| Compound | System | Theory | Remark | Result |
|---|---|---|---|---|
| Ti at the coincidence interface of W(001) with TiN(001) | one solute atom per 0.80 nm², matched at 8:9 surface cells, rotated by 45°, TiN strained by -0.2% and -0.2% | RPBE | not checked against measurements; an idealized interface, with no sites tried inside the TiN | lowest segregation energy, referenced to a substitutional site in bulk W (negative values favour segregation) -0.31 eV |
| Ag at the Σ5 symmetric tilt grain boundary with [001] tilt axis and (310) GB plane in bcc W | on the most open W site of the GB, 1 solute/0.79 nm² | DFT (r2SCAN) | this method missed its lab check | ΔE_seg (bulk W substitutional reference, negative = exothermic segregation) -0.80 eV |